{"compound": "SiHI2 adsorbed on Si-terminated tetragonal MoSi2(112) precovered with 2.4 (CH3)3CN per nm²", "system": "1.65 nm² cell", "method": "rev-vdW-DF2", "d_min(Si_ads-Si_surf) [Å]": 2.40, "d_I–Si of the adsorbed species [Å]": 2.52, "d_Si–H of the adsorbed species [Å]": 1.50}
{"compound": "alpha-molybdenum trioxide", "space_group": "#62", "system": "gold atom occupying a molybdenum lattice site (AuMo)", "method": "r2SCAN+rVV10 with HSE06 band edges", "remark": "a charge may not be stable; the carriers may be the host's own", "minimum stable charge state [e]": -5}
{"compound": "near-interfacial O_i defect in an a-ZrO2/a-Al2O3 stack", "system": "0.9 Å into the amorphous Al2O3 from interface 1, bonded to 2 Al + 1 Zr at charge +2, bonded to 3 Al at charge -2", "method": "DFT (r2SCAN)", "remark": "one site in one model; the defect moves or rebonds away from this site; not converged with the cell's size; the same calculation in HSE06 missed its lab check", "effective correlation energy U (negative for negative-U behavior), charge state +1 [eV]": -0.16}
{"compound": "amorphous In-Zn-O with In:Zn = 1:2", "system": "O atom (bonded to 3 In and 1 Zn at 2.07 to 2.33 Å), defect-free, quenched sample 7", "method": "r2SCAN with semicore states", "remark": "such values missed their lab check; a learned potential made the glass", "¹⁷O quadrupolar coupling constant C_Q [MHz]": -1.49}
{"compound": "fluorinated hexagonal La2O3(0001), with 15.0 F per nm²", "system": "band of the La-F stretch of F bonded to three La (mixed with the symmetric La-F stretch of F bonded to two La; antisymmetric La-F stretch of F bonded to three La; one mode per cell), 1.2 nm² cell", "method": "r2SCAN+rVV10", "remark": "one of several forms of this termination", "d_avg of the bonds involved in the stretching mode [Å]": 2.416, "Cartesian force constant of the bonded pair projected onto the bond axis [eV/Å²]": 3.4}
{"compound": "hydroxylated (-111) surface of monoclinic ZrO2 with 4.5 bridging OH groups per nm²", "system": "surface O atom (bonded to 3 Zr, and to B of the adsorbate; 0.8 Å below the adsorbate-free surface's top heavy atom) beside intact adsorbed BCl3, coverage 0.75 per nm²", "method": "r2SCAN on r2SCAN+rVV10 geometries", "remark": "a bond of the surface opens", "ground-state partial charge on O from Bader analysis [e]": -1.54, "QTAIM charge of O in the presence of the core hole, including the hole's charge [e]": -0.92}
{"compound": "4H-SiC(000-1), with one H on each top C atom, after adsorbing 6.1 HF per nm²", "system": "removal of one surface atom as CF4(g), 0.98 nm² cell", "method": "HSE06//r2SCAN+rVV10", "remark": "not checked against measurements; a rebuilt layer, which a real surface needn't reach; an upper bound; on the hexagonally stacked one of this polytype's two terraces", "ΔE_removal at the most favorable site found, with any ligands drawn from the surface [eV]": 9.66}
{"compound": "single tungsten adatom on Mo(110) whose surface layer is a quarter Mn", "method": "transition-state theory on PBEsol", "remark": "not checked against measurements; the added element's arrangement is assumed; the prefactor is assumed, and may be tenfold off", "Γex per path for adatom exchange with a surface atom at 25 °C [s⁻¹]": 2.5e-11, "Γex per path for adatom exchange with a surface atom at 100 °C [s⁻¹]": 1e-06, "Γex per path for adatom exchange with a surface atom at 250 °C [s⁻¹]": 0.18, "Γex per path for adatom exchange with a surface atom at 400 °C [s⁻¹]": 140}
{"compound": "bimolecular gas-phase exchange BBr3 + Al(CH3)2Cl → BBr2Cl + Al(CH3)2Br", "method": "PW6B95-D3(BJ)//ωB97X-D3(BJ)", "remark": "not checked against measurements", "relative enthalpy ΔH of the singlet TS in step 2 of 2 at 298 K (separated reactants as zero) [kJ mol⁻¹]": -30.5}
{"compound": "trimethylindium molecule adsorbed on the bare (100) surface of ZrN", "system": "coverage 0.73 per nm², intact", "method": "rev-vdW-DF2", "remark": "at best metastable, as a reacted form is lower in r2SCAN+rVV10", "closest bonding distance of adsorbate In to surface N [Å]": 2.33}
{"compound": "copper (Cu)", "space_group": "#225", "system": "periodically ordered alloy containing 1 Li_Cu per 16 Cu lattice sites, neutral Cu15Li cell of symmetry Im-3m, in tension along [110], other stresses relaxed", "method": "RPBE", "true stress σ at a tensile strain of 1% [GPa]": 1.06, "true stress σ at a tensile strain of 2.5% [GPa]": 2.38, "true stress σ at a tensile strain of 5% [GPa]": 3.66, "true stress σ at a tensile strain of 6.2% [GPa]": 3.99, "true stress σ at a tensile strain of 7.5% [GPa]": 4.15, "true stress σ at a tensile strain of 8.8% [GPa]": 4.02}
{"compound": "Nb_In in free-standing monolayer InSe", "method": "hybrid DFT (HSE06)", "remark": "not checked against measurements", "formation energy of the neutral defect with bcc Nb and solid In as references [eV]": 1.50}
{"compound": "bare Ru(0001) surface", "system": "band of the symmetric Ru-Si stretch of SiH bonded to three Ru (one mode per cell) at the reacting site before the step SiH2* → SiH* + H* (earlier: SiH4 dissociates at its bond to H, then the fragment gives H to the face), 1.0 nm² cell", "method": "r2SCAN+rVV10", "remark": "one H had left the Si atom beforehand, which the equation doesn't show", "d_avg of the bonds involved in the stretching mode [Å]": 2.350, "Cartesian force constant of the bonded pair projected onto the bond axis [eV/Å²]": 7.1}
{"compound": "amorphous In-Ga-Zn oxide (In:Ga:Zn = 1:3:6)", "system": "O atom (neighbours Zn at 1.85 Å (which has 3 O), Ga at 1.96 Å (5 O), Zn at 1.98 Å (4 O), Zn at 2.10 Å (4 O); 3.27 Å from the defect) at an O vacancy (charge 0; the missing O was bonded to 4 Zn; nearest metals Zn at 1.6 Å, Zn at 1.8 Å, Zn at 1.9 Å, Zn at 2.6 Å and Ga at 3.5 Å)", "method": "HSE06 on r2SCAN geometries", "remark": "such values missed their lab check; a learned potential made the glass; the sign means little, as η is near 1", "¹⁷O quadrupolar coupling constant C_Q [MHz]": 1.54, "quadrupole asymmetry parameter η": 0.71}
{"compound": "the aqueous conversion of [In(C6H6O7)(H2O)4]⁺ (pentagonal bipyramidal, singlet, ligand bound by 1 alcohol OH and 2 carboxyl O, protonated at carboxyl O and coordinated alcohol O) to [In(C6H6O7)(H2O)4]⁺ (octahedral, singlet, ligand bound by 1 alcohol O and 1 carboxyl O, protonated at carboxyl O ×2)", "system": "ligand, in any protonation state: citrate", "method": "PBE0-D3(BJ)/SMD//B3LYP-D4 with no outer waters", "remark": "not checked against measurements", "ΔG° at 25 °C [kJ mol⁻¹]": -22.0}
{"compound": "dissociation of adsorbed Al(CH3O)(CH3)2 into adsorbed Al(CH3O)(CH3) and CH3 on the Al-terminated (110) surface of D0₂₃ ZrAl3", "method": "harmonic transition-state theory on RPBE//rev-vdW-DF2", "remark": "no saddle, as the path falls straight to the products", "log10 kf(200 °C) in s⁻¹": 13.0, "log10 kf(300 °C) in s⁻¹": 13.1, "log10 kf(400 °C) in s⁻¹": 13.1, "300 °C reverse rate constant per site at unit coverages, log10(k/s⁻¹)": 9.7, "log10 of the reactive sticking probability at 300 °C": 0.0}
{"compound": "Ge–H oxidation in GeH(SiH3)2–H (SiGe model cluster) by HO2⁻(aq)", "system": "3 further explicit waters, etchant at 1 mol/L, one-step oxidation", "method": "PBE0-D3(BJ)/SMD//B3LYP-D4", "remark": "this method missed its lab check; ωB97M-V's barriers for Ge and SiGe are far above those from measured etch rates", "Δ‡G at 25 °C (greatest increase from the reactants or any preceding local minimum) [kJ mol⁻¹]": 108.5, "log10(k_Eyring/s⁻¹) per bond at 25 °C with 1 mol/L etchant": -6.2}
{"compound": "H2O2 + Si(OH)3(OBF2) reaction yielding BF2(OOH) + Si(OH)4 in water", "system": "undissociated molecules at 1 mol/L in pure water, no explicit solvent", "method": "PBE0-D3(BJ)/SMD//B3LYP-D4", "remark": "checked against only a few measurements", "G(products) − G(reactants) at 25 °C [kJ mol⁻¹]": 12.7}
{"compound": "monoclinic hafnium oxide", "system": "zirconium–tungsten defect pair (ZrHf–WHf), charge 0, spin 1, about C1 symmetry, nucleus: W with 7 O at 2.02 to 2.20 Å, part of the defect and with the most spin", "method": "DD-PBE0 on HSE06 geometries", "spin density integrated over the atom's Voronoi cell [electrons]": 1.504}
{"compound": "clean (10-10) facet of AlN", "system": "ordered monolayer of the phosphonic acid C18H39O3P (R-PO(OH)2 → RPO3H* + H*, R = octadecyl, H* on a surface anion), 3.24 molecules per nm², 1 per cell", "method": "rev-vdW-DF2", "remark": "this kind of calculation missed its lab check; such tilts were far too large; protons moved, so the layer isn't quite the equation's product", "θ_tilt of the chains (vs surface normal) [degrees]": 54}
{"compound": "upward diffusion of subsurface nitrogen at the Si/Ti-terminated (0001) facet of Ti5Si3", "system": "2.1 N atoms/nm², from its most stable site 2.15 to 4.3 Å deep to that up to 2.15 Å deep", "method": "rev-vdW-DF2 + harmonic transition-state theory", "remark": "not checked against measurements", "log10 k (k in s⁻¹) at 200 °C": -22.0, "log10 k (k in s⁻¹) at 300 °C": -15.9, "log10 k (k in s⁻¹) at 400 °C": -11.6}
{"compound": "Ga-site-doped GaN (P63mc, [Zr]/([Zr]+[Ga]) = 6.25%, N_Zr = 2.7×10²¹ cm⁻³)", "system": "periodic array of neutral dopants, at the undoped r2SCAN lattice, no spin-orbit coupling", "method": "HSE06 on r2SCAN geometries", "remark": "not checked against measurements; dopant states pin the Fermi level, so the carrier count is an estimate", "electron Fermi energy (EF − Ec) from the unperturbed host band structure at the same carrier concentration [eV]": 1.591, "Fermi-level DOS of the undoped crystal in the rigid-band approximation (RBA) at the same electron density n [per eV per cm³]": 2.6e+21}
{"compound": "Cu_2 supported on non-terminated Si(100) with a p(2×2) buckled-dimer structure", "system": "lowest form found, unreacted with the surface", "method": "HSE06+D3(BJ)//r2SCAN+rVV10", "remark": "the same calculation in r2SCAN+rVV10 missed its lab check; may include a change of the surface itself; an atom lies within the surface; includes the cost of raising sunken adatoms to the surface; the intact adatom is only metastable", "Eb/n relative to isolated adatoms (positive = attractive) [eV]": 0.18, "E_detach (one atom to an isolated adatom) [eV]": 0.36}
{"compound": "Ti(CH3)Cl3 adsorbed on Al-terminated γ-TiAl(110) precovered with 6.6 C2H5 per nm²", "system": "1.37 nm² cell", "method": "RPBE//rev-vdW-DF2", "remark": "the same calculation in rev-vdW-DF2 missed its lab check on clean surfaces; the surface itself rearranges; an adsorbed state may be short-lived; may include a further rebuilding of the surface; it binds differently on the clean surface", "coverage-induced change in adsorption energy from the clean surface (positive if weaker) [eV]": 1.40}
{"compound": "HfZrO4", "space_group": "Pc", "system": "Al on Hf's site next to La on Zr's site, polar orthorhombic phase, Hf and Zr in alternate (001) planes, charge -1, spin 1/2, about C1 symmetry, nucleus: La with 8 O at 2.32 to 2.75 Å, part of the defect, 2.5 Å from the atom with the most spin", "method": "DD-PBE0 on HSE06 geometries", "remark": "this charge is never the stable one; the isotropic part lacks core polarization", "A_iso(¹³⁹La) [MHz]": 40.5, "¹³⁹La dipolar hyperfine term A_dip (A∥ = A_iso + 2A_dip) [MHz]": 18.2}
{"compound": "the reaction H2* → 2 H* on Si-terminated NiSi2(111) precovered with 9.5 Cl per nm²", "system": "1.15 nm² cell", "method": "harmonic transition-state theory on rev-vdW-DF2", "remark": "this method missed its lab check on clean surfaces' barriers; the surface itself rearranges; DFT didn't follow the whole path", "log10 kf(200 °C) in s⁻¹": -0.1, "log10 kf(300 °C) in s⁻¹": 1.6, "log10 kf(400 °C) in s⁻¹": 2.8, "300 °C reverse rate constant per site at unit coverages, log10(k/s⁻¹)": 4.3, "log10 γ (reaction probability per gas-phase collision with the surface, no blocking by the layer, 300 °C)": -10.2}
{"compound": "CH3CH2CH2C* dissociation to CH3CH2CHC* + H* at the (100) surface of iridium", "method": "RPBE//rev-vdW-DF2", "remark": "not checked against measurements", "reaction energy at infinite separation of the adsorbed species [eV]": 0.04}
{"compound": "hydroxylated α-Al2O3(0001), with 15.3 bridging OH per nm²", "system": "ordered monolayer of the aminosilane C15H36N2Si (O-H* + R-SiMe2(NMe2) → O-SiMe2R* + HNMe2, R = 11-aminoundecyl), 2.56 molecules per nm², 2 per cell", "method": "rev-vdW-DF2", "count of tail torsion angles in the gauche state [per cell]": 0, "average number of bonds anchoring the adsorbate to the surface [per molecule]": 1, "average Si(molecule)–O(surface) bond distance [Å]": 1.68}
{"compound": "gaseous RuF5", "system": "name: ruthenium pentafluoride", "method": "G0W0@ωB97X-D3(BJ)//ωB97X-D3(BJ)", "remark": "not checked against measurements", "binding energy of the occupied level numbered 7 from the HOMO, degenerate sets counted once [eV]": 16.1, "binding energy of the occupied level numbered 8 from the HOMO, degenerate sets counted once [eV]": 16.7, "binding energy of the occupied level numbered 9 from the HOMO, degenerate sets counted once [eV]": 17.2, "binding energy of the occupied level numbered 10 from the HOMO, degenerate sets counted once [eV]": 17.8, "binding energy of the occupied level numbered 11 from the HOMO, degenerate sets counted once [eV]": 18.9, "binding energy of the occupied level numbered 12 from the HOMO, degenerate sets counted once [eV]": 19.3}
{"compound": "amorphous In-Ga-Zn oxide (In:Ga:Zn = 4:1:1)", "system": "In atom (bonded to 5 O; 3.47 Å from the defect) at interstitial H (charge -1; as H on metal; nearest metals In at 1.8 Å, In at 3.1 Å, In at 3.4 Å, In at 3.5 Å and In at 3.5 Å)", "method": "HSE06 on r2SCAN geometries", "remark": "such values missed their lab check, which had only other elements; a learned potential made the glass; usually not the lowest form at this charge", "QCC C_Q for In-115 [MHz]": 282}
{"compound": "CO2(ads) on NiAl(100) with Al termination", "method": "detailed balance with unit sticking on r2SCAN+rVV10//rev-vdW-DF2", "remark": "the same calculation in rev-vdW-DF2 missed its lab check on binding energies", "log10 of the rate constant for desorption in s⁻¹ at 200 °C": -8.8, "log10 of the rate constant for desorption in s⁻¹ at 300 °C": -4.4, "log10 of the rate constant for desorption in s⁻¹ at 400 °C": -1.3}
{"compound": "hexagonal tungsten carbide (WC)", "space_group": "#187", "system": "WC-type structure, under a constant hydrostatic pressure of 4 GPa, in tension along [0001], other stresses relaxed, stress and strain counted from the hydrostatic state", "method": "DFT (r2SCAN)", "dilatation at 1% applied strain in tension [%]": 0.6, "dilatation at 2.5% applied strain in tension [%]": 1.6, "dilatation at 5% applied strain in tension [%]": 3.3, "dilatation at 7.5% applied strain in tension [%]": 5.0, "dilatation at 10% applied strain in tension [%]": 6.6, "dilatation at 12.5% applied strain in tension [%]": 8.3}